First-principles data

## K2HfPoO6 (Fm-3m), neutral hafnium-on-potassium antisite, 30-atom simulation cell
optB88-vdW results
calculated widest gap near the Fermi level: 1.624 eV
calculated gap between filled and empty levels: 0.000 eV